{"compound": "Mg2CdZnS4", "space_group": "I-42m, No. 121", "system": "cadmium-site mercury, 1/5 substitution", "method": "PET-OMat-S (machine-learned potential)", "substitution energy [eV]": 1.05}
{"compound": "SrCu2Si2", "space_group": "I4/mmm, No. 139", "system": "copper-site silver, 1/10 substitution", "method": "r2SCAN+D3(BJ)-ATM+SOC", "substitution energy [eV]": 0.36}